{"compound": "Sr2AlIn3", "space_group": "#8", "method": "TPSS", "remark": "doubtful: it includes the strain energy of another functional's geometry", "formation enthalpy [eV atom⁻¹]": -0.39}
{"compound": "AuAlS2", "space_group": "#15", "method": "SCAN", "remark": "doubtful: it includes the strain energy of another functional's geometry", "formation enthalpy [eV atom⁻¹]": -0.85}